Relaxed structures from a DFT study of B at the coincidence interface of Ir(111) with N-terminated WC-type TaN(0001)

They can include metastable forms and reference structures, such as a clean host or a free molecule. Learned potentials proposed many of the starting structures, and made any amorphous part.

A periodic cell (BIr92N52Ta39), relaxed in r2SCAN with the first 42 atoms held:
184
Lattice="10.8748 0 0 -5.4374 9.4178 0 -0.4424 0.3898 22.8331" pbc="T T T"
Ta 2.518 2.429 19.241
Ta 5.437 3.144 19.211
Ta 8.373 3.817 19.227
Ta 0.431 4.548 19.25
Ta 3.359 5.335 19.235
Ta 6.307 6.026 19.199
Ta -1.634 6.714 19.235
Ta -3.7 8.926 19.242
Ta 7.546 0.942 19.285
Ta -0.363 1.655 19.287
Ta 1.271 7.481 19.29
Ta 4.24 8.224 19.278
Ta -0.823 9.672 19.267
N 5.052 4.891 20.339
N -2.933 5.482 20.339
N 4.171 2.059 20.404
N 7.041 2.669 20.366
N -0.926 3.288 20.415
N 2.119 4.188 20.413
N -0.013 6.172 20.416
N 3.01 7.044 20.401
N 6.004 7.678 20.366
N -2.02 8.349 20.378
N 9.274 0.473 20.512
N 1.413 1.151 20.454
N 0.789 9.212 20.477
Ir 5.238 0.463 22.201
Ir -0.283 5.341 22.249
Ir -0.427 0.524 22.306
Ir 2.227 0.54 22.324
Ir 7.886 0.484 22.339
Ir 3.841 2.701 22.312
Ir 6.597 2.845 22.31
Ir -1.568 2.986 22.341
Ir 2.414 5.045 22.276
Ir 5.122 5.132 22.324
Ir -3.023 5.276 22.327
Ir 3.671 7.456 22.255
Ir -4.503 7.576 22.338
Ir -1.763 7.695 22.265
Ir 1.035 7.58 22.386
Ir 1.052 2.857 22.463
Ir -1.235 8.753 1.644
Ir 0.128 1.695 1.718
Ir 2.872 1.656 1.712
Ir 5.61 1.658 1.658
Ir 8.324 1.71 1.678
Ir 1.498 4.048 1.71
Ir 4.228 3.996 1.667
Ir 6.943 4.041 1.656
Ir -1.216 4.09 1.686
Ir -2.594 6.411 1.672
Ir 0.118 6.414 1.679
Ir 2.848 6.35 1.666
Ir 5.545 6.364 1.672
Ir -3.984 8.741 1.701
Ir 4.211 8.73 1.684
Ir 1.511 8.75 1.679
Ir 1.504 0.901 3.916
Ir 4.237 0.891 3.88
Ir 6.945 0.892 3.885
Ir 9.649 0.906 3.909
Ir 2.871 3.233 3.897
Ir 5.585 3.239 3.885
Ir 0.141 3.266 3.91
Ir 8.293 3.26 3.885
Ir -1.219 5.618 3.911
Ir 1.515 5.589 3.913
Ir 4.211 5.584 3.893
Ir 6.925 5.602 3.889
Ir -2.563 7.972 3.897
Ir 0.162 7.966 3.911
Ir 2.868 7.952 3.88
Ir 5.564 7.95 3.9
Ir 0.155 0.121 6.097
Ir 2.884 0.135 6.118
Ir 5.603 0.11 6.126
Ir -1.213 2.478 6.13
Ir 1.503 2.477 6.139
Ir 4.224 2.482 6.14
Ir 6.942 2.466 6.123
Ir -2.578 4.827 6.116
Ir 0.152 4.825 6.136
Ir 5.588 4.814 6.111
Ir -3.914 7.185 6.084
Ir -1.195 7.177 6.106
Ir 1.516 7.157 6.123
Ir 4.232 7.16 6.11
Ir 2.869 9.514 6.117
Ir 2.838 4.801 6.172
Ir 0.125 1.713 8.322
Ir 8.261 1.665 8.339
Ir 4.249 4.034 8.339
Ir 6.946 4.032 8.326
Ir -1.243 4.099 8.334
Ir 0.198 6.396 8.341
Ir 5.642 6.368 8.304
Ir -2.503 6.451 8.32
Ir 4.25 8.722 8.301
Ir -3.909 8.785 8.289
Ir -1.161 8.774 8.321
Ir 2.89 1.713 8.378
Ir 5.588 1.677 8.385
Ir 2.891 6.328 8.374
Ir 1.535 8.664 8.369
Ir 1.6 4.059 8.781
Ir 5.68 7.947 10.448
Ir -2.493 8.106 10.436
Ir 6.87 0.615 10.55
Ir 9.566 0.793 10.49
Ir 1.428 0.944 10.451
Ir 4.236 1.004 10.512
Ir -0.241 3.202 10.476
Ir 4.512 5.477 10.502
Ir 7.16 5.639 10.501
Ir -0.985 5.916 10.522
Ir 3 7.776 10.483
Ir 7.909 3.077 10.551
B 1.689 3.898 10.848
N 2.106 4.059 12.186
N -0.021 6.275 12.248
N 4.176 1.911 12.26
N 7.1 2.681 12.306
N 4.973 4.794 12.274
N -2.978 5.54 12.349
N 2.88 7.062 12.307
N 0.866 9.21 12.283
N 9.256 0.492 12.423
N 1.299 1.184 12.403
N -0.739 3.323 12.409
N 5.837 7.783 12.418
N -2.143 8.397 12.37
Ta 5.423 3.122 13.447
Ta 3.323 5.321 13.436
Ta 1.214 7.486 13.441
Ta -0.839 9.639 13.447
Ta 7.521 0.971 13.491
Ta -0.401 1.68 13.539
Ta 2.552 2.407 13.488
Ta 8.382 3.836 13.479
Ta 0.423 4.617 13.471
Ta 6.228 6.012 13.467
Ta -1.673 6.717 13.475
Ta 4.155 8.189 13.526
Ta -3.752 8.925 13.539
N 4.188 1.917 14.949
N 2.102 4.109 14.92
N 5.018 4.826 14.938
N 9.198 0.47 15.009
N 1.27 1.196 14.999
N 7.114 2.638 14.96
N -0.829 3.362 14.992
N -2.922 5.521 14.957
N 0 6.26 14.954
N 2.923 6.994 14.965
N 5.853 7.711 14.992
N -2.08 8.431 14.978
N 0.834 9.165 14.959
Ta 5.443 3.126 16.341
Ta 3.349 5.308 16.344
Ta 6.281 6.022 16.348
Ta 7.536 0.949 16.385
Ta -0.404 1.675 16.402
Ta 2.523 2.408 16.361
Ta 8.375 3.842 16.362
Ta 0.428 4.576 16.359
Ta -1.66 6.745 16.358
Ta 1.262 7.475 16.366
Ta 4.188 8.198 16.389
Ta -3.747 8.922 16.382
Ta -0.824 9.648 16.363
N 5.02 4.826 17.729
N -2.909 5.534 17.738
N 9.226 0.465 17.814
N 1.285 1.2 17.78
N 4.196 1.928 17.76
N 7.118 2.625 17.758
N -0.821 3.357 17.773
N 2.096 4.104 17.754
N 0.02 6.265 17.773
N 2.926 6.997 17.775
N 5.877 7.718 17.761
N -2.056 8.445 17.762
N 0.85 9.164 17.803

A periodic cell (BIr92N52Ta39), relaxed in r2SCAN with the first 42 atoms held:
184
Lattice="10.8748 0 0 -5.4374 9.4178 0 -0.4424 0.3898 22.8331" pbc="T T T"
Ta 2.518 2.429 19.241
Ta 5.437 3.144 19.211
Ta 8.373 3.817 19.227
Ta 0.431 4.548 19.25
Ta 3.359 5.335 19.235
Ta 6.307 6.026 19.199
Ta -1.634 6.714 19.235
Ta -3.7 8.926 19.242
Ta 7.546 0.942 19.285
Ta -0.363 1.655 19.287
Ta 1.271 7.481 19.29
Ta 4.24 8.224 19.278
Ta -0.823 9.672 19.267
N 5.052 4.891 20.339
N -2.933 5.482 20.339
N 4.171 2.059 20.404
N 7.041 2.669 20.366
N -0.926 3.288 20.415
N 2.119 4.188 20.413
N -0.013 6.172 20.416
N 3.01 7.044 20.401
N 6.004 7.678 20.366
N -2.02 8.349 20.378
N 9.274 0.473 20.512
N 1.413 1.151 20.454
N 0.789 9.212 20.477
Ir 5.238 0.463 22.201
Ir -0.283 5.341 22.249
Ir -0.427 0.524 22.306
Ir 2.227 0.54 22.324
Ir 7.886 0.484 22.339
Ir 3.841 2.701 22.312
Ir 6.597 2.845 22.31
Ir -1.568 2.986 22.341
Ir 2.414 5.045 22.276
Ir 5.122 5.132 22.324
Ir -3.023 5.276 22.327
Ir 3.671 7.456 22.255
Ir -4.503 7.576 22.338
Ir -1.763 7.695 22.265
Ir 1.035 7.58 22.386
Ir 1.052 2.857 22.463
Ir -1.246 8.747 1.644
Ir 2.861 1.648 1.712
Ir 0.118 1.689 1.719
Ir 5.603 1.654 1.661
Ir 8.314 1.707 1.682
Ir 1.487 4.043 1.705
Ir 4.226 3.989 1.672
Ir 6.938 4.035 1.657
Ir -1.228 4.084 1.688
Ir 2.839 6.344 1.668
Ir -2.612 6.408 1.668
Ir 0.107 6.408 1.681
Ir 5.541 6.358 1.668
Ir -3.999 8.731 1.689
Ir 1.502 8.745 1.679
Ir 4.202 8.724 1.686
Ir 1.487 0.893 3.922
Ir 4.223 0.876 3.873
Ir 6.931 0.884 3.884
Ir 9.637 0.892 3.906
Ir 2.855 3.223 3.882
Ir 5.566 3.227 3.902
Ir 8.284 3.244 3.906
Ir 0.124 3.26 3.904
Ir -1.241 5.613 3.901
Ir 1.496 5.586 3.909
Ir 4.199 5.576 3.89
Ir 6.914 5.597 3.905
Ir 2.853 7.944 3.879
Ir 5.549 7.94 3.899
Ir -2.583 7.957 3.885
Ir 0.144 7.958 3.911
Ir 2.858 0.105 6.102
Ir -1.237 2.46 6.132
Ir 1.479 2.455 6.133
Ir 4.206 2.45 6.135
Ir 6.923 2.451 6.129
Ir -2.603 4.818 6.118
Ir 0.123 4.813 6.13
Ir 2.835 4.798 6.138
Ir 5.561 4.794 6.122
Ir 4.211 7.148 6.107
Ir -3.942 7.168 6.107
Ir -1.225 7.171 6.111
Ir 1.492 7.157 6.123
Ir -5.303 9.521 6.105
Ir 0.146 9.512 6.127
Ir 2.85 9.502 6.121
Ir 0.107 1.654 8.343
Ir 2.827 1.672 8.337
Ir 8.252 1.651 8.344
Ir 6.901 4.016 8.344
Ir -1.293 4.071 8.341
Ir 5.584 6.333 8.326
Ir -2.542 6.436 8.34
Ir 0.15 6.382 8.33
Ir 4.243 8.694 8.307
Ir -3.931 8.762 8.31
Ir -1.196 8.778 8.327
Ir 5.587 1.657 8.357
Ir 1.438 4.019 8.356
Ir 4.187 3.977 8.366
Ir 2.844 6.317 8.361
Ir 1.506 8.654 8.38
Ir 5.653 7.934 10.432
Ir -2.499 8.111 10.437
Ir 9.595 0.766 10.454
Ir 4.215 1.043 10.501
Ir 7.991 3.096 10.539
Ir -0.153 3.247 10.501
Ir 2.604 3.239 10.538
Ir 4.409 5.397 10.513
Ir 7.126 5.643 10.526
Ir -1.017 5.884 10.526
Ir 2.997 7.765 10.48
Ir 6.872 0.65 10.558
B 1.173 1.771 11.094
N -0.009 6.275 12.235
N 1.271 1.155 12.34
N 4.238 1.933 12.278
N 7.137 2.692 12.293
N 2.145 4.089 12.314
N 5.021 4.82 12.299
N -2.948 5.547 12.342
N 2.911 7.082 12.319
N -2.142 8.442 12.341
N 0.892 9.218 12.28
N 9.312 0.534 12.413
N -0.733 3.306 12.402
N 5.859 7.812 12.397
Ta 4.624 0.237 13.441
Ta 0.455 4.615 13.445
Ta 3.359 5.34 13.448
Ta 1.232 7.497 13.434
Ta 7.552 0.984 13.481
Ta 2.571 2.432 13.487
Ta 5.463 3.142 13.465
Ta 8.402 3.852 13.484
Ta 6.267 6.038 13.468
Ta -1.656 6.741 13.458
Ta 4.18 8.218 13.515
Ta -3.736 8.939 13.534
Ta -0.391 1.701 13.592
N 4.207 1.933 14.949
N 5.042 4.84 14.947
N 0.021 6.272 14.942
N 9.21 0.483 15.007
N 1.295 1.211 14.991
N 7.133 2.647 14.96
N -0.817 3.376 14.998
N 2.124 4.119 14.951
N -2.9 5.537 14.957
N 2.94 7.01 14.966
N 5.873 7.724 14.985
N -2.066 8.439 14.965
N 0.845 9.174 14.951
Ta 5.458 3.135 16.345
Ta 6.297 6.033 16.35
Ta 7.546 0.956 16.384
Ta -0.391 1.686 16.409
Ta 2.536 2.418 16.368
Ta 8.389 3.852 16.364
Ta 0.441 4.585 16.36
Ta 3.364 5.317 16.352
Ta -1.645 6.754 16.353
Ta 1.274 7.484 16.362
Ta 4.2 8.208 16.387
Ta -3.733 8.931 16.378
Ta -0.813 9.655 16.36
N 5.03 4.833 17.732
N -2.899 5.542 17.737
N 9.231 0.469 17.815
N 1.293 1.203 17.781
N 4.203 1.931 17.76
N 7.127 2.63 17.758
N -0.814 3.364 17.774
N 2.102 4.11 17.757
N 0.028 6.27 17.771
N 2.935 7.006 17.775
N 5.886 7.726 17.76
N -2.049 8.451 17.759
N 0.856 9.169 17.801

A slab (BIr93N52Ta39), relaxed in r2SCAN with the first 42 atoms held:
185
Lattice="10.8748 0 0 -5.4374 9.4178 0 0 0 33.91" pbc="T T F"
Ta 2.518 2.429 13.333
Ta 5.437 3.144 13.303
Ta 8.373 3.817 13.319
Ta 0.431 4.548 13.342
Ta 3.359 5.335 13.327
Ta 6.307 6.026 13.291
Ta -1.634 6.714 13.327
Ta -3.7 8.926 13.334
Ta 4.614 0.254 13.359
Ta 7.546 0.942 13.377
Ta -0.363 1.655 13.379
Ta 1.271 7.481 13.382
Ta 4.24 8.224 13.37
N 5.052 4.891 14.431
N -2.933 5.482 14.431
N 1.413 1.151 14.546
N 4.171 2.059 14.496
N 7.041 2.669 14.458
N -0.926 3.288 14.507
N 2.119 4.188 14.505
N -0.013 6.172 14.508
N 3.01 7.044 14.493
N 6.004 7.678 14.458
N -2.02 8.349 14.47
N 9.274 0.473 14.604
N 0.789 9.212 14.569
Ir 5.238 0.463 16.293
Ir -0.283 5.341 16.341
Ir 3.671 7.456 16.347
Ir 2.227 0.54 16.417
Ir 7.886 0.484 16.431
Ir 10.448 0.524 16.398
Ir 3.841 2.701 16.404
Ir 6.597 2.845 16.402
Ir -1.568 2.986 16.433
Ir 2.414 5.045 16.368
Ir 5.122 5.132 16.416
Ir -3.023 5.276 16.419
Ir 6.372 7.576 16.43
Ir -1.763 7.695 16.357
Ir 1.035 7.58 16.478
Ir 1.052 2.857 16.555
N 9.226 0.482 6.527
N 1.279 1.205 6.517
N 4.205 1.928 6.51
N 7.135 2.653 6.512
N -0.811 3.378 6.517
N 2.118 4.103 6.511
N 5.044 4.825 6.499
N -2.903 5.549 6.502
N 0.025 6.276 6.518
N 2.954 7.001 6.521
N 5.879 7.722 6.51
N -2.07 8.447 6.513
N 0.858 9.174 6.527
Ta 4.619 0.231 7.51
Ta 7.551 0.957 7.52
Ta -0.394 1.684 7.52
Ta 2.531 2.405 7.506
Ta 5.458 3.126 7.494
Ta 8.393 3.853 7.498
Ta 0.45 4.579 7.508
Ta 3.373 5.303 7.5
Ta 6.297 6.027 7.487
Ta -1.647 6.752 7.499
Ta 1.284 7.479 7.519
Ta 4.206 8.208 7.516
Ta -3.747 8.929 7.505
N 9.227 0.471 9.108
N 1.277 1.196 9.098
N 4.204 1.915 9.088
N 7.136 2.631 9.09
N -0.809 3.36 9.096
N 2.111 4.094 9.09
N 5.038 4.82 9.076
N -2.897 5.538 9.078
N 0.032 6.268 9.096
N 2.949 7.002 9.1
N 5.878 7.726 9.088
N -2.06 8.442 9.091
N 0.866 9.162 9.107
Ta 5.459 3.126 10.446
Ta 6.299 6.028 10.439
Ta 4.627 0.231 10.468
Ta 7.555 0.95 10.481
Ta -0.391 1.675 10.481
Ta 2.531 2.406 10.462
Ta 8.392 3.844 10.452
Ta 0.442 4.574 10.464
Ta 3.365 5.307 10.454
Ta -1.644 6.749 10.454
Ta 1.28 7.476 10.481
Ta 4.209 8.203 10.474
Ta -3.735 8.926 10.46
N 5.034 4.828 11.832
N -2.9 5.535 11.834
N 9.237 0.465 11.908
N 1.288 1.196 11.873
N 4.203 1.928 11.863
N 7.131 2.625 11.857
N -0.815 3.352 11.87
N 2.103 4.104 11.861
N 0.027 6.265 11.88
N 2.942 7.003 11.88
N 5.889 7.721 11.853
N -2.052 8.447 11.861
N 0.861 9.167 11.909
Ir 2.425 2.053 18.636
Ir 5.158 2.052 18.587
Ir 7.869 2.092 18.606
Ir 1.049 4.44 18.627
Ir 3.785 4.39 18.594
Ir 6.497 4.429 18.583
Ir -1.668 4.472 18.609
Ir 2.4 6.743 18.591
Ir -3.052 6.804 18.59
Ir -0.337 6.804 18.607
Ir 5.1 6.754 18.592
Ir -4.439 9.126 18.62
Ir -1.694 9.148 18.575
Ir 1.054 9.142 18.603
Ir 3.757 9.118 18.611
Ir -0.324 2.086 18.651
Ir 1.049 1.29 20.834
Ir 3.775 1.281 20.811
Ir 6.482 1.277 20.814
Ir 9.196 1.282 20.832
Ir 2.42 3.634 20.814
Ir 5.131 3.634 20.819
Ir 7.838 3.637 20.816
Ir -0.304 3.654 20.839
Ir -1.685 6.003 20.819
Ir 1.049 5.995 20.828
Ir 3.758 5.987 20.812
Ir 6.472 5.993 20.814
Ir 2.398 8.346 20.808
Ir 5.105 8.344 20.828
Ir -3.032 8.356 20.831
Ir -0.313 8.353 20.831
Ir 5.131 0.493 23.045
Ir 7.844 0.494 23.049
Ir 9.197 2.852 23.046
Ir -0.324 5.209 23.047
Ir 2.393 5.216 23.046
Ir 7.832 5.208 23.04
Ir 3.763 7.558 23.04
Ir 6.483 7.558 23.043
Ir 2.416 0.512 23.051
Ir 10.565 0.497 23.063
Ir 1.056 2.859 23.055
Ir 3.773 2.862 23.066
Ir 6.478 2.851 23.054
Ir 5.116 5.202 23.051
Ir -1.684 7.567 23.05
Ir 1.042 7.566 23.065
Ir -0.279 2.078 25.245
Ir 2.43 2.086 25.244
Ir 7.828 2.063 25.242
Ir -1.677 4.432 25.218
Ir 1.019 4.463 25.24
Ir -3.025 6.774 25.224
Ir 5.113 6.766 25.24
Ir -1.651 9.098 25.246
Ir 3.773 9.134 25.22
Ir -4.364 9.156 25.244
Ir 5.118 2.056 25.309
Ir 3.753 4.427 25.307
Ir 6.431 4.393 25.286
Ir -0.32 6.78 25.271
Ir 2.353 6.78 25.28
Ir 1.02 9.089 25.289
Ir 6.564 1.243 27.405
Ir 1.08 1.302 27.427
Ir 9.26 1.326 27.424
Ir 7.841 3.606 27.386
Ir -0.39 3.678 27.386
Ir -1.801 5.919 27.373
Ir 6.454 6.007 27.385
Ir 3.768 6.073 27.401
Ir -3.04 8.26 27.39
Ir 2.557 8.431 27.383
Ir 5.187 8.374 27.422
Ir 4.103 0.853 27.51
Ir 2.207 4.132 27.5
B 2.881 2.335 27.792

A slab (BIr93N52Ta39), relaxed in r2SCAN with the first 42 atoms held:
185
Lattice="10.8748 0 0 -5.4374 9.4178 0 0 0 33.91" pbc="T T F"
Ta 2.518 2.429 13.333
Ta 5.437 3.144 13.303
Ta 8.373 3.817 13.319
Ta 0.431 4.548 13.342
Ta 3.359 5.335 13.327
Ta 6.307 6.026 13.291
Ta -1.634 6.714 13.327
Ta -3.7 8.926 13.334
Ta 4.614 0.254 13.359
Ta 7.546 0.942 13.377
Ta -0.363 1.655 13.379
Ta 1.271 7.481 13.382
Ta 4.24 8.224 13.37
N 5.052 4.891 14.431
N -2.933 5.482 14.431
N 1.413 1.151 14.546
N 4.171 2.059 14.496
N 7.041 2.669 14.458
N -0.926 3.288 14.507
N 2.119 4.188 14.505
N -0.013 6.172 14.508
N 3.01 7.044 14.493
N 6.004 7.678 14.458
N -2.02 8.349 14.47
N 9.274 0.473 14.604
N 0.789 9.212 14.569
Ir 5.238 0.463 16.293
Ir -0.283 5.341 16.341
Ir 3.671 7.456 16.347
Ir 2.227 0.54 16.417
Ir 7.886 0.484 16.431
Ir 10.448 0.524 16.398
Ir 3.841 2.701 16.404
Ir 6.597 2.845 16.402
Ir -1.568 2.986 16.433
Ir 2.414 5.045 16.368
Ir 5.122 5.132 16.416
Ir -3.023 5.276 16.419
Ir 6.372 7.576 16.43
Ir -1.763 7.695 16.357
Ir 1.035 7.58 16.478
Ir 1.052 2.857 16.555
B -0.387 7.963 6.036
N -0.034 6.559 6.367
N -1.782 8.357 6.363
N 0.651 8.973 6.378
N 9.187 0.47 6.519
N 1.317 1.186 6.505
N 4.178 1.929 6.525
N 7.081 2.582 6.477
N -0.822 3.408 6.503
N 2.09 4.183 6.477
N 5.043 4.818 6.491
N -2.9 5.517 6.517
N 2.972 7.014 6.537
N 5.961 7.703 6.481
Ta 7.525 0.898 7.54
Ta -0.38 1.677 7.508
Ta 2.478 2.47 7.464
Ta 5.467 3.131 7.488
Ta 8.366 3.778 7.454
Ta 0.408 4.61 7.529
Ta 3.378 5.297 7.491
Ta 6.287 6.03 7.483
Ta 4.283 8.229 7.483
Ta -3.697 8.935 7.53
Ta 4.586 0.354 7.6
Ta -1.734 6.658 7.588
Ta 1.402 7.449 7.608
N 9.224 0.483 9.104
N 1.26 1.183 9.096
N 4.217 1.927 9.121
N 7.16 2.629 9.072
N -0.787 3.357 9.092
N 2.098 4.077 9.078
N 5.039 4.821 9.079
N -2.912 5.547 9.112
N 0.03 6.239 9.065
N 2.952 6.989 9.133
N 5.871 7.747 9.079
N -2.09 8.456 9.061
N 0.886 9.179 9.079
Ta 5.463 3.128 10.448
Ta 8.397 3.844 10.445
Ta 6.297 6.03 10.442
Ta 4.629 0.232 10.473
Ta 7.562 0.953 10.475
Ta -0.392 1.675 10.477
Ta 2.529 2.403 10.456
Ta 0.441 4.568 10.459
Ta 3.365 5.303 10.456
Ta -1.646 6.751 10.459
Ta 1.279 7.474 10.485
Ta 4.207 8.205 10.471
Ta -3.742 8.931 10.457
N 5.034 4.828 11.832
N -2.9 5.534 11.836
N 9.234 0.464 11.907
N 1.289 1.196 11.873
N 4.203 1.93 11.865
N 7.134 2.625 11.854
N -0.815 3.354 11.869
N 2.1 4.103 11.858
N 0.027 6.264 11.882
N 2.943 7.001 11.882
N 5.889 7.723 11.853
N -2.052 8.447 11.862
N 0.861 9.168 11.909
Ir 2.423 2.053 18.637
Ir 5.157 2.051 18.585
Ir 7.867 2.093 18.605
Ir 1.047 4.441 18.623
Ir 3.784 4.391 18.592
Ir 6.496 4.429 18.581
Ir -1.67 4.474 18.61
Ir 2.4 6.744 18.591
Ir -3.052 6.804 18.591
Ir -0.338 6.805 18.605
Ir 5.099 6.753 18.591
Ir -4.439 9.127 18.623
Ir -1.694 9.149 18.572
Ir 1.054 9.142 18.603
Ir 3.757 9.119 18.612
Ir -0.322 2.085 18.654
Ir 1.048 1.29 20.845
Ir 3.77 1.276 20.81
Ir 6.48 1.279 20.814
Ir 9.194 1.284 20.831
Ir 2.412 3.634 20.812
Ir 5.13 3.634 20.814
Ir 7.841 3.643 20.814
Ir -0.312 3.659 20.834
Ir -1.68 6.006 20.829
Ir 1.048 5.994 20.83
Ir 3.759 5.986 20.812
Ir 6.478 5.994 20.813
Ir -3.033 8.349 20.826
Ir 2.396 8.345 20.81
Ir 5.105 8.343 20.826
Ir -0.315 8.352 20.833
Ir 5.13 0.494 23.044
Ir 7.842 0.493 23.044
Ir 3.768 2.858 23.042
Ir 6.482 2.857 23.043
Ir 2.393 5.215 23.045
Ir 5.122 5.202 23.04
Ir 7.841 5.214 23.044
Ir 3.762 7.557 23.034
Ir 6.484 7.558 23.049
Ir 2.414 0.51 23.056
Ir 10.559 0.494 23.068
Ir 1.054 2.858 23.061
Ir 9.196 2.854 23.053
Ir -0.314 5.206 23.06
Ir -1.681 7.576 23.063
Ir 1.039 7.565 23.067
Ir -0.3 2.071 25.233
Ir 7.817 2.06 25.237
Ir -1.661 4.433 25.234
Ir -3.017 6.789 25.241
Ir 5.104 6.76 25.235
Ir -4.381 9.144 25.233
Ir 3.758 9.126 25.224
Ir 2.423 2.08 25.253
Ir 5.123 2.073 25.272
Ir 3.766 4.423 25.27
Ir 6.45 4.405 25.275
Ir 1.039 4.469 25.286
Ir -0.315 6.782 25.293
Ir 2.349 6.775 25.285
Ir -1.637 9.112 25.291
Ir 1.012 9.09 25.295
Ir 1.075 1.304 27.417
Ir 3.799 1.29 27.378
Ir 6.442 1.276 27.383
Ir 9.207 1.296 27.415
Ir -0.347 3.605 27.392
Ir 7.856 3.604 27.386
Ir 2.425 3.672 27.375
Ir -1.806 5.919 27.381
Ir 3.736 5.958 27.381
Ir 6.457 6.024 27.386
Ir -3.083 8.336 27.395
Ir 5.133 8.346 27.413
Ir 2.518 8.413 27.383

A slab (BIr93N52Ta39), relaxed in r2SCAN with the first 42 atoms held:
185
Lattice="10.8748 0 0 -5.4374 9.4178 0 0 0 33.91" pbc="T T F"
Ta 2.518 2.429 13.333
Ta 5.437 3.144 13.303
Ta 8.373 3.817 13.319
Ta 0.431 4.548 13.342
Ta 3.359 5.335 13.327
Ta 6.307 6.026 13.291
Ta -1.634 6.714 13.327
Ta -3.7 8.926 13.334
Ta 4.614 0.254 13.359
Ta 7.546 0.942 13.377
Ta -0.363 1.655 13.379
Ta 1.271 7.481 13.382
Ta 4.24 8.224 13.37
N 5.052 4.891 14.431
N -2.933 5.482 14.431
N 1.413 1.151 14.546
N 4.171 2.059 14.496
N 7.041 2.669 14.458
N -0.926 3.288 14.507
N 2.119 4.188 14.505
N -0.013 6.172 14.508
N 3.01 7.044 14.493
N 6.004 7.678 14.458
N -2.02 8.349 14.47
N 9.274 0.473 14.604
N 0.789 9.212 14.569
Ir 5.238 0.463 16.293
Ir -0.283 5.341 16.341
Ir 3.671 7.456 16.347
Ir 2.227 0.54 16.417
Ir 7.886 0.484 16.431
Ir 10.448 0.524 16.398
Ir 3.841 2.701 16.404
Ir 6.597 2.845 16.402
Ir -1.568 2.986 16.433
Ir 2.414 5.045 16.368
Ir 5.122 5.132 16.416
Ir -3.023 5.276 16.419
Ir 6.372 7.576 16.43
Ir -1.763 7.695 16.357
Ir 1.035 7.58 16.478
Ir 1.052 2.857 16.555
N 9.226 0.483 6.527
N 1.279 1.205 6.517
N 4.205 1.928 6.51
N 7.135 2.653 6.512
N -0.811 3.378 6.517
N 2.118 4.103 6.511
N 5.044 4.825 6.499
N -2.903 5.549 6.502
N 0.025 6.276 6.518
N 2.954 7.001 6.521
N 5.879 7.722 6.51
N -2.07 8.447 6.513
N 0.858 9.174 6.527
Ta 4.619 0.231 7.511
Ta 7.551 0.958 7.52
Ta -0.394 1.684 7.52
Ta 2.531 2.405 7.506
Ta 5.458 3.126 7.494
Ta 8.393 3.853 7.498
Ta 0.45 4.579 7.508
Ta 3.373 5.303 7.5
Ta 6.297 6.027 7.487
Ta -1.647 6.752 7.499
Ta 1.284 7.479 7.519
Ta 4.206 8.209 7.516
Ta -3.746 8.929 7.505
N 9.227 0.471 9.108
N 1.277 1.196 9.098
N 4.204 1.915 9.089
N 7.136 2.632 9.09
N -0.809 3.36 9.096
N 2.111 4.094 9.09
N 5.038 4.82 9.076
N -2.897 5.538 9.078
N 0.032 6.268 9.096
N 2.949 7.002 9.1
N 5.878 7.726 9.088
N -2.06 8.442 9.091
N 0.866 9.162 9.107
Ta 5.459 3.126 10.446
Ta 6.299 6.028 10.439
Ta 4.627 0.231 10.468
Ta 7.555 0.95 10.481
Ta -0.391 1.675 10.481
Ta 2.531 2.406 10.462
Ta 8.392 3.844 10.452
Ta 0.442 4.574 10.465
Ta 3.365 5.307 10.454
Ta -1.644 6.749 10.454
Ta 1.28 7.477 10.481
Ta 4.209 8.203 10.474
Ta -3.735 8.926 10.46
N 5.034 4.828 11.832
N -2.899 5.535 11.834
N 9.237 0.465 11.908
N 1.288 1.196 11.873
N 4.203 1.928 11.863
N 7.131 2.625 11.857
N -0.815 3.352 11.87
N 2.102 4.104 11.861
N 0.027 6.265 11.88
N 2.942 7.003 11.88
N 5.889 7.721 11.854
N -2.052 8.447 11.861
N 0.861 9.168 11.909
Ir 2.422 2.053 18.637
Ir 5.156 2.052 18.586
Ir 7.868 2.093 18.606
Ir 1.046 4.442 18.623
Ir 3.785 4.392 18.595
Ir 6.496 4.43 18.583
Ir -1.67 4.474 18.61
Ir 2.4 6.745 18.592
Ir -3.051 6.805 18.592
Ir -0.339 6.806 18.603
Ir 5.1 6.753 18.593
Ir -4.439 9.128 18.623
Ir -1.695 9.15 18.571
Ir 1.053 9.143 18.601
Ir 3.758 9.12 18.613
Ir -0.323 2.084 18.653
Ir 1.045 1.291 20.848
Ir 3.768 1.275 20.809
Ir 6.478 1.278 20.814
Ir 9.193 1.287 20.833
Ir 2.408 3.633 20.811
Ir 5.13 3.632 20.814
Ir 7.843 3.642 20.813
Ir -0.312 3.658 20.834
Ir -1.679 6.008 20.83
Ir 1.046 5.995 20.828
Ir 3.756 5.989 20.81
Ir 6.479 5.996 20.812
Ir 2.394 8.348 20.81
Ir 5.104 8.349 20.828
Ir -3.033 8.352 20.827
Ir -0.316 8.353 20.832
Ir 5.128 0.497 23.046
Ir 7.84 0.493 23.045
Ir 3.77 2.859 23.036
Ir 6.477 2.859 23.035
Ir 2.398 5.22 23.035
Ir 5.122 5.205 23.045
Ir 7.836 5.22 23.038
Ir 3.758 7.557 23.031
Ir 6.483 7.559 23.045
Ir 2.409 0.51 23.057
Ir 10.556 0.492 23.073
Ir 1.056 2.862 23.062
Ir 9.192 2.858 23.055
Ir -0.318 5.208 23.058
Ir -1.684 7.577 23.067
Ir 1.038 7.565 23.069
Ir -0.302 2.078 25.241
Ir 7.831 2.07 25.242
Ir -1.662 4.415 25.237
Ir -3.015 6.792 25.242
Ir 5.104 6.771 25.229
Ir 3.765 9.136 25.234
Ir -4.393 9.157 25.246
Ir 2.41 2.091 25.257
Ir 5.123 2.071 25.26
Ir 3.77 4.422 25.26
Ir 6.452 4.402 25.267
Ir 1.048 4.454 25.279
Ir -0.316 6.779 25.29
Ir 2.348 6.772 25.277
Ir -1.642 9.116 25.297
Ir 1.013 9.093 25.292
Ir 3.833 1.319 27.383
Ir 6.418 1.283 27.384
Ir 7.795 3.627 27.378
Ir 2.485 3.695 27.38
Ir -0.316 3.763 27.439
Ir -1.815 5.923 27.391
Ir 3.726 5.951 27.375
Ir 6.454 6.016 27.381
Ir -3.087 8.304 27.401
Ir 5.12 8.299 27.415
Ir 2.499 8.372 27.384
Ir 1.174 1.244 27.478
Ir 9.106 1.245 27.476
B -0.289 2.103 28.546
